With MACE-MPA-0 (machine-learned potential), we obtain for Al3 In1 O8 Zn2 (space group R-3m) a formation energy of -2.4 eV per atom.
With TASK, we obtain for Nb1 S2 Se2 Sn1 (space group P-6m2) (at 1 GPa) a density of states within about 0.2 eV of the Fermi level of 0.603 states/eV per atom.
With hybrid DFT (HSE06), we obtain for Al1 In4 P4 Sb1 (space group R3m) a calculated band gap of 0.9 eV.
Calculations on Au1 Pd1 (space group P-6m2) with DFT (PBEsol) (remark: without LO-TO splitting) yield a highest zone-center phonon frequency of 191 cm⁻¹.
Calculations on YLu3C2F4 (space group Cm) with PET-MAD-S 1.6 (machine-learned potential) yield a shear modulus (Hill average) of 42.12 GPa, a Young's modulus (Hill average) of 103.7 GPa, a Poisson's ratio (Hill average) of 0.231, a longitudinal speed of sound in a polycrystal of 3.914 km/s, a transverse speed of sound in a polycrystal of 2.315 km/s and an elastic Debye temperature of 309.0 K.
Calculations on F (space group P2<sub>1</sub>/c) with HSE06+D3(BJ) yield a calculated band gap of 6.7 eV.
Calculations on Ga1 Ge1 Rh2 (space group Fm-3m) with DFT (PBEsol) yield a lowest optical phonon at the zone centre (negative if imaginary) of 139.2 cm⁻¹.
Calculations on Ga3 La1 Ni1 (space group I-4m2) with hybrid DFT (HSE06) (remark: without LO-TO splitting) yield a highest zone-center phonon frequency of 236 cm⁻¹.
With PET-OMat-S (machine-learned potential), we obtain for ordered Hf<sub>0.5</sub>Zr<sub>0.5</sub>Mn<sub>2</sub> (space group F-43m) a shear modulus (Hill average) of 32.22 GPa, a Young's modulus (Hill average) of 89.85 GPa, an elastic constant C11 of 197.0 GPa, an elastic constant C12 of 114.3 GPa, an elastic constant C44 of 27.26 GPa and a Poisson's ratio (Hill average) of 0.394.
Calculations on C4 Ti3 W1 (space group Amm2) with PET-OMAD-S (machine-learned potential) (remark: without LO-TO splitting) yield a highest zone-center phonon frequency of 763 cm⁻¹.
Calculations on Rh3Sn (space group Pm-3m) with DFT (PBEsol) yield a resistivity at 300 K of 24 μΩ cm.
With HSE06+D3, we obtain for Be1 S1 (space group P-3m1) (-2% biaxial strain in the (0001) plane) a volume of 15 Å³ per atom.